Simulation summary

compound	symmetry	functional	remark	result
Ni2HTeO6	P1	r2SCAN+U	-	occupation n_5p per Te atom 1.2; mean energy of the filled tellurium 5p states measured from the valence band edge -5.83 eV; occupation n_2p per O atom 5.0; mean energy of the filled oxygen 2p states measured from the valence band edge -3.22 eV
Pd12In3Bi	P4/mmm	r2SCAN	metallic, and in good metals electrons carry most of the heat	bulk-to-shear modulus ratio 3.79; longitudinal wave velocity 4.25 km/s; transverse speed of sound 1.88 km/s; Debye velocity 2.12 km/s; T_Debye 249 K; κph,min 0.69 W/(m K)
K4EuGe2Se6	C2	r2SCAN+rVV10	-	μ_0M_s 0.21 T
SrCu2Zn5	Immm	r2SCAN	-	Sr 4d projected DOS at the Fermi level (states/eV per Sr atom) 0.84; Cu 3d projected DOS at the Fermi level (states/eV per Cu atom) 0.073; Zn 3d projected DOS at the Fermi level (states/eV per Zn atom) 0.007